Computed values

- In2GaAlS6 [Cm, #8]: DFT (PBE) average first-shell bond length around the S site 2.525 Å
- Al2B3N5 [R3m, #160], with the lattice vectors of Sb2B3N5: DFT (PBEsol) electronic density of states near the Fermi level (within about 0.2 eV) 0.233 states/eV per atom